compound  space group  case  method  remark  result  expt.
monoclinic La$_{2}$SiO$_{5}$  P2$_{1}$/c  Sr incorporated on the La sublattice (7-fold site), 1 in 8  r2SCAN0  -  computed widest gap near the Fermi level 3.942 eV; net spin moment of the cell 1 μB; largest spin moment on one atom 0.714 μB  La2SiO5 (P21/c): optical gap = 4.94 eV (undoped, indirect Tauc plot, diffuse reflectance)
HfZr3C2N2  C2/m  -  DFT-PBEsol  -  computed band gap 0.0 eV  -
rhombohedral SnGe$_{2}$Si$_{3}$N$_{8}$  R-3m  P incorporated on the N sublattice (next to 1 Ge and 3 Si), 1 in 16  evGW0@r2SCAN  -  computed widest gap near the Fermi level 2.157 eV; computed gap between filled and empty levels 2.157 eV  -
rhombohedral NiCo$_{3}$(11-20) slab  R-3m  3.7 Å film  DFT-PBEsol  -  surface energy 2.9 J/m²  -
chalcopyrite ZnSiSb$_{2}$(110) slab  -  12.8 Å film  r2SCAN+D4  -  electron affinity 4.5 eV  -
monoclinic Cd$_{3}$PbSe$_{4}$  Pm  As incorporated on the Se sublattice (site 1 of 4), 12.5% As  DFT-HSE06  -  computed widest gap near the Fermi level 0.569 eV; computed gap between filled and empty levels 0.000 eV  -
cubic AlCuIrHf(110) slab  F-43m  8.8 Å film  DFT-r2SCAN  -  mean distance to the nearest neighbour 2.611 Å; distance between the film's outermost nuclei 6.845 Å; shortest distance between two atoms 2.557 Å  -
hexagonal ordered Hf$_{0.5}$Zr$_{0.5}$B$_{2}$(11-20) slab  P6/mmm  7.9 Å film  WC  -  density of states within about 0.2 eV of the Fermi level 0.442 states/eV per atom  -
monoclinic InAgTi(001) slab  C2/m  9.6 Å film  DFT-PBEsol  doubtful: a label or description may not fit the structure that was computed  net moment 0.4 μB per atom  -
tetragonal Co$_{2}$VNb  P4/mmm  -  N12  -  net moment 0.1 μB per atom  -
tetragonal RuLaNAs(100) slab  P4/nmm  8.1 Å film  r2SCAN+SOC  -  work function 3.2 eV  -
tetragonal ordered Mg$_{0.5}$Zn$_{0.5}$Se(110) slab  I-42d  8.2 Å film  DFT-HSE06  -  computed band gap 3.4 eV  -
rhombohedral Sr$_{2}$P(11-20) slab  R-3m  8.9 Å film  DFT-PBEsol  -  surface energy 0.6 J/m²  -
tetragonal In$_{5}$NiPd$_{4}$(101) slab  P4/mmm  12.6 Å film  PET-OMat-S (machine-learned potential)  -  surface energy 1.0 J/m²  -
monoclinic Al$_{2}$VCl$_{8}$  C2/c  neutral Al vacancy, 44-atom cell, from the pure elements  DFT (LDA)  doubtful: it includes the strain energy of another functional's geometry  defect formation energy 2.7 eV  -
tetragonal Nb$_{5}$Te$_{4}$  I4/m  Se incorporated on the Te sublattice, 1 in 12  DFT-r2SCAN  -  density of states within about 0.4 eV of the Fermi level 0.595 states/eV per atom  -